[r2SCAN+rVV10] BaOs2B2 (barium osmium boride) (space group I4/mmm): total magnetic moment per atom = 0.00 μB per atom
[r²SCAN] ScRh6SiP3 (space group P-6): total magnetic moment per atom = 0.00 μB per atom
[HSE] Pb2TiGeO6 (space group I4mm): total magnetic moment per atom = 0.00 μB per atom
[r²SCAN] ZrW2 (space group Fd-3m): total magnetic moment per atom = 0.00 μB per atom